We ran HSE06+D3 on Cd3(OH)2Cl4 (P3m1) and found that its formation energy is -1.21 eV per atom. When monoclinic Nd3CuO6 (P2/m, No. 10) is calculated with DFT (r2SCAN), the formation energy is -2.91 eV per atom. We ran DFT (r2SCAN) on tetragonal LiSr4CuSe2F6 (P-4m2, No. 115) and found that its formation energy is -3.25 eV per atom. We ran r²SCAN+rVV10 on cubic Ge15As8Te3Br (Pm-3n, No. 223) and found that its formation energy is -0.01 eV per atom. When CaLaAlGeO6 (Pc) is calculated with DFT (r2SCAN), the formation energy is -3.05 eV per atom. We ran DFT (r2SCAN) on tetragonal Ba2Sc4Os2SnGe (P4/nmm, No. 129) and found that its formation energy is -0.68 eV per atom. When rhombohedral Li2GeI2Br2 (R-3m, No. 166) is calculated with HSE06+D3, the formation energy is -1.09 eV per atom. When rhombohedral Sc6CO6 (R-3m, No. 166) is calculated with DFT (r2SCAN), the formation energy is -3.02 eV per atom. When NaLiTa4Te3 (Cmcm) is calculated with DFT (r2SCAN), the formation energy is -0.52 eV per atom. We ran DFT (r2SCAN) on triclinic Li8Sr8Mg2Ga8Al13SiN31 (P1, No. 1) and found that its formation energy is -1.08 eV per atom. When monoclinic Li2H4TeO6 (C2/m, No. 12) is calculated with optB88-vdW, the formation energy is -1.40 eV per atom. When cubic NaMg4Te4I (P213, No. 198) is calculated with r²SCAN+rVV10, the formation energy is -1.04 eV per atom. We ran DFT (r2SCAN) on monoclinic LiAg3Ta4O12 (Pm, No. 6) and found that its formation energy is -2.39 eV per atom. When trigonal Y8Al3N6 (P-3m1, No. 164) is calculated with DFT (r2SCAN), the formation energy is -1.47 eV per atom. We ran DFT (r2SCAN) on cubic Ba4Ga3TcO12 (Im-3m, No. 229) and found that its formation energy is -2.38 eV per atom. When LuRu2P2 (I4/mmm) is calculated with DFT (r2SCAN), the formation energy is -1.08 eV per atom. We ran r²SCAN+U on tetragonal K2MnAs2O7 (P-421m, No. 113) and found that its formation energy is -1.86 eV per atom. We ran DFT (r2SCAN) on tetragonal Tl2CdGeS4 (I-42m, No. 121) and found that its formation energy is -0.57 eV per atom. We ran DFT (r2SCAN) on monoclinic Ag2Au8Al (C2/m, No. 12) and found that its formation energy is -0.11 eV per atom. We ran DFT (r2SCAN) on chalcopyrite AgGaS2 (I-42d) and found that its formation energy is -0.63 eV per atom. Measurements on AgGaS2 (I-42d) find a formation enthalpy of -302.8 kJ/mol (298 K, EMF). We ran DFT (r2SCAN) on cubic Ba2HfSnO6 (Fm-3m, No. 225) and found that its formation energy is -3.09 eV per atom. We ran r²SCAN+rVV10 on monoclinic zinc azide (C2, No. 5) and found that its formation energy is 0.35 eV per atom. When Zn(N3)2 (phase not stated) is measured, the formation enthalpy is 52 kcal/mol, or 0.322 eV/atom (298.15 K). We ran r²SCAN+U on AlMoO3 (R-3) and found that its formation energy is -2.64 eV per atom. We ran r²SCAN+U on CuVO4 (P-1) and found that its formation energy is -1.55 eV per atom.